Calculated properties

Compound  Case  Method  Remark  Result
clean (001) surface of silicon with 2×1 periodicity  reaction Si3H8(g) → SiH(SiH3)2* + H* (dissociative adsorption) at neighbouring atoms of two dimers in one row (bare Ge and bare Ge), periodic surface cell, 2.36 nm²  r2SCAN+rVV10  a state with two lone dangling bonds may have a lower, spin-polarized form  Si–Ge distance for the bond formed in the reaction, in the product 2.38 Å; H–Ge distance for the bond formed in the reaction, in the product 1.54 Å
otherwise H-terminated Si0.75Ge0.25(001)-(2×1), coherently strained to Si (−1.0% strain)  reaction SiHCl3(g) → SiHCl2* + Cl* (dissociative adsorption; SiHCl2 goes to the Ge atom and Cl to the Si atom) at the two atoms of one dimer (bare Si and bare Ge), periodic surface cell, 2.36 nm²  r2SCAN+rVV10  one random arrangement of the alloy  Si–Ge distance for the bond formed in the reaction, in the product 2.37 Å; Cl–Si distance for the bond formed in the reaction, in the product 2.08 Å